Simulation summary

Formula	Space group	Functional	Result
Ba4CrTa3O12	Im-3m	r2SCAN+U	barium electric field gradient (V_zz) -3.12 ×10²¹ V/m²; Ba quadrupolar asymmetry parameter η_Q 0.00; abs(C_Q) for Ba 17.8 MHz; highest ν_NQR(Ba) 8.91 MHz; chromium electric field gradient (V_zz) 0.00 ×10²¹ V/m²; tantalum electric field gradient (V_zz) -5.53 ×10²¹ V/m²
Y3IrPd2Al3	P-62m	r²SCAN	aluminum electric field gradient (V_zz) -2.13 ×10²¹ V/m²; Al quadrupolar asymmetry parameter η_Q 0.95; abs(C_Q) for Al 7.55 MHz; highest ν_NQR(Al) 2.02 MHz
Li2C2N8·2H2O	P-1	r2SCAN+rVV10	oxygen electric field gradient (V_zz) -11.4 ×10²¹ V/m²; O quadrupolar asymmetry parameter η_Q 0.88; abs(C_Q) for O 7.08 MHz; highest ν_NQR(O) 1.91 MHz
CsK2Sb2Br9	P-3m1	r2SCAN+rVV10	cesium electric field gradient (V_zz) 0.89 ×10²¹ V/m²; Cs quadrupolar asymmetry parameter η_Q 0.00; abs(C_Q) for Cs 0.074 MHz; highest ν_NQR(Cs) 0.016 MHz; potassium electric field gradient (V_zz) -0.042 ×10²¹ V/m²; K quadrupolar asymmetry parameter η_Q 0.00
GeVF5	C2/c	r2SCAN+U	germanium electric field gradient (V_zz) -14.4 ×10²¹ V/m²; Ge quadrupolar asymmetry parameter η_Q 0.14; abs(C_Q) for Ge 68.3 MHz; highest ν_NQR(Ge) 11.4 MHz; vanadium electric field gradient (V_zz) -6.73 ×10²¹ V/m²; V quadrupolar asymmetry parameter η_Q 0.90
AgInGeO4	I-4	r²SCAN	silver electric field gradient (V_zz) 7.90 ×10²¹ V/m²; Ag quadrupolar asymmetry parameter η_Q 0.00; indium electric field gradient (V_zz) 7.81 ×10²¹ V/m²; In quadrupolar asymmetry parameter η_Q 0.00; abs(C_Q) for In 146 MHz; highest ν_NQR(In) 24.3 MHz
LiTl2MnF6	I4/mmm	r2SCAN+U	manganese electric field gradient (V_zz) -6.95 ×10²¹ V/m²; Mn quadrupolar asymmetry parameter η_Q 0.00; abs(C_Q) for Mn 55.5 MHz; highest ν_NQR(Mn) 16.6 MHz
Ni6ZnSb	P-6m2	r²SCAN	zinc electric field gradient (V_zz) -0.44 ×10²¹ V/m²; Zn quadrupolar asymmetry parameter η_Q 0.41; abs(C_Q) for Zn 1.29 MHz; highest ν_NQR(Zn) 0.376 MHz; antimony electric field gradient (V_zz) -2.42 ×10²¹ V/m²; Sb quadrupolar asymmetry parameter η_Q 0.32
Tl2VCl5	P4/mmm	r2SCAN+U+rVV10	thallium electric field gradient (V_zz) 4.74 ×10²¹ V/m²; Tl quadrupolar asymmetry parameter η_Q 0.43; vanadium electric field gradient (V_zz) -5.93 ×10²¹ V/m²; V quadrupolar asymmetry parameter η_Q 0.00; abs(C_Q) for V 7.46 MHz; highest ν_NQR(V) 1.60 MHz
La2Pd2Ga	Immm	r²SCAN	lanthanum electric field gradient (V_zz) 7.45 ×10²¹ V/m²; La quadrupolar asymmetry parameter η_Q 0.45; abs(C_Q) for La 37.1 MHz; highest ν_NQR(La) 7.78 MHz; palladium electric field gradient (V_zz) 17.1 ×10²¹ V/m²; Pd quadrupolar asymmetry parameter η_Q 0.16
C21H17N	P-1	r2SCAN+rVV10	nitrogen electric field gradient (V_zz) -8.31 ×10²¹ V/m²; N quadrupolar asymmetry parameter η_Q 0.17; abs(C_Q) for N 4.11 MHz; highest ν_NQR(N) 3.26 MHz
NaInTaCl6	P-31c	r2SCAN+rVV10	sodium electric field gradient (V_zz) 0.28 ×10²¹ V/m²; Na quadrupolar asymmetry parameter η_Q 0.25; abs(C_Q) for Na 0.706 MHz; highest ν_NQR(Na) 0.357 MHz; indium electric field gradient (V_zz) -1.25 ×10²¹ V/m²; In quadrupolar asymmetry parameter η_Q 0.74
Ge5SbTe4	I4/mmm	r2SCAN+rVV10	antimony electric field gradient (V_zz) -11.6 ×10²¹ V/m²; Sb quadrupolar asymmetry parameter η_Q 0.00; abs(C_Q) for Sb 153 MHz; highest ν_NQR(Sb) 45.9 MHz
BaSrPd4In2	P-6m2	r²SCAN	barium electric field gradient (V_zz) -14.9 ×10²¹ V/m²; Ba quadrupolar asymmetry parameter η_Q 0.00; abs(C_Q) for Ba 85.3 MHz; highest ν_NQR(Ba) 42.6 MHz; strontium electric field gradient (V_zz) -7.02 ×10²¹ V/m²; Sr quadrupolar asymmetry parameter η_Q 0.00
NaSn(AsO4)(CO3)	P21	r²SCAN	sodium electric field gradient (V_zz) -1.31 ×10²¹ V/m²; Na quadrupolar asymmetry parameter η_Q 0.56; abs(C_Q) for Na 3.30 MHz; highest ν_NQR(Na) 1.73 MHz; tin electric field gradient (V_zz) -4.92 ×10²¹ V/m²; Sn quadrupolar asymmetry parameter η_Q 0.74
PbInPuBr6	P-31c	r2SCAN+U	bromine electric field gradient (V_zz) -12.5 ×10²¹ V/m²; Br quadrupolar asymmetry parameter η_Q 0.22; abs(C_Q) for Br 93.2 MHz; highest ν_NQR(Br) 47.0 MHz
Pd5Te	C2/m	r²SCAN	tellurium electric field gradient (V_zz) 3.61 ×10²¹ V/m²; Te quadrupolar asymmetry parameter η_Q 0.55
LaTiP2	R-3m	r²SCAN	lanthanum electric field gradient (V_zz) -1.51 ×10²¹ V/m²; La quadrupolar asymmetry parameter η_Q 0.00; abs(C_Q) for La 7.53 MHz; highest ν_NQR(La) 1.61 MHz; titanium electric field gradient (V_zz) -1.27 ×10²¹ V/m²; Ti quadrupolar asymmetry parameter η_Q 0.00
C11H9Cl2N3O	P-1	r2SCAN+rVV10	oxygen electric field gradient (V_zz) -16.2 ×10²¹ V/m²; O quadrupolar asymmetry parameter η_Q 0.13; abs(C_Q) for O 10.1 MHz; highest ν_NQR(O) 3.01 MHz
YBiO3	C2/m	r²SCAN	yttrium electric field gradient (V_zz) -6.11 ×10²¹ V/m²; Y quadrupolar asymmetry parameter η_Q 0.13; bismuth electric field gradient (V_zz) -53.9 ×10²¹ V/m²; Bi quadrupolar asymmetry parameter η_Q 0.29; abs(C_Q) for Bi 550 MHz; highest ν_NQR(Bi) 91.1 MHz
Au3SnBi2	Cmcm	r2SCAN+rVV10	tin electric field gradient (V_zz) -2.98 ×10²¹ V/m²; Sn quadrupolar asymmetry parameter η_Q 0.92; bismuth electric field gradient (V_zz) -8.67 ×10²¹ V/m²; Bi quadrupolar asymmetry parameter η_Q 0.52; abs(C_Q) for Bi 88.4 MHz; highest ν_NQR(Bi) 14.4 MHz
K3BiNp2Se6	C2/m	r2SCAN+rVV10	bismuth electric field gradient (V_zz) -8.67 ×10²¹ V/m²; Bi quadrupolar asymmetry parameter η_Q 0.36; abs(C_Q) for Bi 88.4 MHz; highest ν_NQR(Bi) 14.6 MHz
Sr2Au3Ga4Sn	P-4m2	r²SCAN	strontium electric field gradient (V_zz) 2.96 ×10²¹ V/m²; Sr quadrupolar asymmetry parameter η_Q 0.47; abs(C_Q) for Sr 21.8 MHz; highest ν_NQR(Sr) 3.57 MHz; tin electric field gradient (V_zz) -15.8 ×10²¹ V/m²; Sn quadrupolar asymmetry parameter η_Q 0.00
LaCuZn	Pmma	r²SCAN	lanthanum electric field gradient (V_zz) 2.37 ×10²¹ V/m²; La quadrupolar asymmetry parameter η_Q 0.51; abs(C_Q) for La 11.8 MHz; highest ν_NQR(La) 2.46 MHz; copper electric field gradient (V_zz) 7.77 ×10²¹ V/m²; Cu quadrupolar asymmetry parameter η_Q 0.12